Y2AgAu3Al4 (space group P-4m2); r2SCAN meta-GGA; mean Bader basin volume V_Bader of Y 16.6 Å3; mean Bader basin volume V_Bader of Ag 24.1 Å3; mean Bader basin volume V_Bader of Au 33.9 Å3; mean Bader basin volume V_Bader of Al 9.0 Å3
NbMn2Pt9 (space group P4/mmm); r2SCAN meta-GGA; mean Bader basin volume V_Bader of Nb 11.3 Å3; mean Bader basin volume V_Bader of Mn 9.8 Å3; mean Bader basin volume V_Bader of Pt 16.9 Å3
Ca2Zn6Si3 (space group P-62m); r2SCAN meta-GGA; mean Bader basin volume V_Bader of Ca 13.9 Å3; mean Bader basin volume V_Bader of Zn 16.7 Å3; mean Bader basin volume V_Bader of Si 23.2 Å3
ordered BaIn1.5Al2.5 (space group P-4m2); r2SCAN meta-GGA; mean Bader basin volume V_Bader of Ba 27.9 Å3; mean Bader basin volume V_Bader of In 30.1 Å3; mean Bader basin volume V_Bader of Al 22.7 Å3
Sc(SeO3)Br (space group Pnma); r2SCAN meta-GGA; mean Bader basin volume V_Bader of Sc 8.9 Å3; mean Bader basin volume V_Bader of Se 15.1 Å3; mean Bader basin volume V_Bader of Br 34.8 Å3; mean Bader basin volume V_Bader of O 14.5 Å3
LuCoGa5 (space group P4/mmm); r2SCAN meta-GGA; mean Bader basin volume V_Bader of Lu 14.1 Å3; mean Bader basin volume V_Bader of Co 13.7 Å3; mean Bader basin volume V_Bader of Ga 17.3 Å3
SrGaBi (space group Pnma); r2SCAN+rVV10; mean Bader basin volume V_Bader of Sr 21.3 Å3; mean Bader basin volume V_Bader of Ga 25.3 Å3; mean Bader basin volume V_Bader of Bi 48.5 Å3
Nd(SO4)(OH) (neodymium hydroxide sulfate) (space group P21/c); r2SCAN meta-GGA; mean Bader basin volume V_Bader of Nd 15.9 Å3; mean Bader basin volume V_Bader of H 2.3 Å3; mean Bader basin volume V_Bader of S 3.3 Å3; mean Bader basin volume V_Bader of O 14.1 Å3
C20H12Cl2HgN2 (space group P2/c); r2SCAN+rVV10; mean Bader basin volume V_Bader of N 13.9 Å3; mean Bader basin volume V_Bader of H 6.5 Å3; mean Bader basin volume V_Bader of Hg 23.3 Å3; mean Bader basin volume V_Bader of C 11.1 Å3; mean Bader basin volume V_Bader of Cl 33.1 Å3
C2H6AlCl3Se (space group Pbcm); r2SCAN+rVV10; mean Bader basin volume V_Bader of Al 4.9 Å3; mean Bader basin volume V_Bader of C 11.2 Å3; mean Bader basin volume V_Bader of H 6.0 Å3; mean Bader basin volume V_Bader of Se 28.3 Å3; mean Bader basin volume V_Bader of Cl 34.2 Å3
CoAsTe (space group Pbca); r2SCAN meta-GGA; mean Bader basin volume V_Bader of Co 11.8 Å3; mean Bader basin volume V_Bader of As 18.8 Å3; mean Bader basin volume V_Bader of Te 23.9 Å3
Ba6SnTe3I2 (space group C2/m); r2SCAN+rVV10; mean Bader basin volume V_Bader of Ba 30.9 Å3; mean Bader basin volume V_Bader of Sn 64.1 Å3; mean Bader basin volume V_Bader of Te 57.1 Å3; mean Bader basin volume V_Bader of I 54.5 Å3
perovskite PbRuO3 (space group Pnma); r2SCAN meta-GGA; mean Bader basin volume V_Bader of Pb 18.2 Å3; mean Bader basin volume V_Bader of Ru 10.5 Å3; mean Bader basin volume V_Bader of O 11.0 Å3
SrAuZn2Sn (space group I4mm); r2SCAN meta-GGA; mean Bader basin volume V_Bader of Sr 19.8 Å3; mean Bader basin volume V_Bader of Au 28.8 Å3; mean Bader basin volume V_Bader of Zn 17.5 Å3; mean Bader basin volume V_Bader of Sn 29.8 Å3
FeRhSe2 (space group P-4m2); r2SCAN+rVV10; mean Bader basin volume V_Bader of Fe 11.2 Å3; mean Bader basin volume V_Bader of Rh 17.8 Å3; mean Bader basin volume V_Bader of Se 25.5 Å3
RbLuP2S6 (space group P-1); r2SCAN meta-GGA; mean Bader basin volume V_Bader of Rb 26.6 Å3; mean Bader basin volume V_Bader of Lu 14.7 Å3; mean Bader basin volume V_Bader of P 11.0 Å3; mean Bader basin volume V_Bader of S 30.6 Å3